Calculated properties

| formula | symmetry | system | functional | remark | result |
|---|---|---|---|---|---|
| wurtzite AlN | P63mc | Ti on Al's site next to interstitial H, net spin 0 μB at charge +2 and 1 μB at charge +1, in a metastable form at charge +1 | HISS | one charge is never the lowest (negative U); the pair isn't bound at some charges; such values missed their lab check | Franck–Condon shift d<sub>FC</sub> in charge state +2, from the geometry of charge state +1 0.96 eV; Huang–Rhys factor for lattice relaxation after the charge-state change +1 → +2, evaluated in charge state +2 12; effective phonon frequency ħΩ for charge state +2 in the +2/+1 configuration coordinate diagram 74 meV; Franck–Condon shift d<sub>FC</sub> in charge state +1, from the geometry of charge state +2 0.97 eV; Huang–Rhys factor for lattice relaxation after the charge-state change +2 → +1, evaluated in charge state +1 13; effective phonon frequency ħΩ for charge state +1 in the +2/+1 configuration coordinate diagram 69 meV |
| 4H-SiC | P63mc | P on Si's site next to a vacancy of Si, on the hexagonal site of Si and the quasi-cubic site of Si, net spin 3 μB at charge 0 and 2 μB at charge -1, in a metastable form at charge -1 | r2SCAN | the spin is unsure; such values missed their lab check | Franck–Condon shift d<sub>FC</sub> in charge state 0, from the geometry of charge state -1 0.26 eV; Huang–Rhys factor for lattice relaxation after the charge-state change -1 → 0, evaluated in charge state 0 3.7; effective phonon frequency ħΩ for charge state 0 in the 0/-1 configuration coordinate diagram 59 meV; Franck–Condon shift d<sub>FC</sub> in charge state -1, from the geometry of charge state 0 0.26 eV; Huang–Rhys factor for lattice relaxation after the charge-state change 0 → -1, evaluated in charge state -1 3.6; effective phonon frequency ħΩ for charge state -1 in the 0/-1 configuration coordinate diagram 61 meV |
| rutile GeO2 | P42/mnm | Ru on Ge's site, net spin 3 μB at charge +1 and 2 μB at charge 0 | HSE06 | such values missed their lab check | Franck–Condon shift d<sub>FC</sub> in charge state +1, from the geometry of charge state 0 0.71 eV; Huang–Rhys factor for lattice relaxation after the charge-state change 0 → +1, evaluated in charge state +1 10; effective phonon frequency ħΩ for charge state +1 in the +1/0 configuration coordinate diagram 58 meV; Franck–Condon shift d<sub>FC</sub> in charge state 0, from the geometry of charge state +1 0.72 eV; Huang–Rhys factor for lattice relaxation after the charge-state change +1 → 0, evaluated in charge state 0 10; effective phonon frequency ħΩ for charge state 0 in the +1/0 configuration coordinate diagram 59 meV |
| β-Si<sub>3</sub>N<sub>4</sub> | - | C<sub>Si</sub> defect, total magnetization (μB): 1 for q = -3, 0 for q = -4 | HSE06 | one charge is never the lowest (negative U); it has rearranged away from the named sites; the same atoms are lower as another defect; an unsure charge correction; such values missed their lab check | Franck–Condon shift d<sub>FC</sub> in charge state -3, from the geometry of charge state -4 2.22 eV; Huang–Rhys factor for lattice relaxation after the charge-state change -4 → -3, evaluated in charge state -3 50; effective phonon frequency ħΩ for charge state -3 in the -3/-4 configuration coordinate diagram 42 meV; Franck–Condon shift d<sub>FC</sub> in charge state -4, from the geometry of charge state -3 1.71 eV; Huang–Rhys factor for lattice relaxation after the charge-state change -3 → -4, evaluated in charge state -4 30; effective phonon frequency ħΩ for charge state -4 in the -3/-4 configuration coordinate diagram 53 meV |